Computed values

r²SCAN+rVV10 predicts that a surface O atom (bonded to H and Hf, and to Sn of the adsorbate; 0.1 Å below the adsorbate-free surface's top heavy atom; one of 2 alike) beside the adsorbed product of the step O-H* + Sn(NMe2)4 → O-Sn(NMe2)3* + HNMe2 on hydroxyl-terminated monoclinic HfO<sub>2</sub> (-111) (terminal OH: 2.3 nm⁻², bridging OH: 2.3 nm⁻², H<sub>2</sub>O: 2.3 nm⁻²) (adsorption density 0.76 nm⁻²) (remark: the product may have lower forms) has an O–H bond length of 0.96 angstrom, an O–Hf bond length of 2.14 angstrom and a distance from surface O to the bonded Sn atom of the adsorbate of 2.12 angstrom.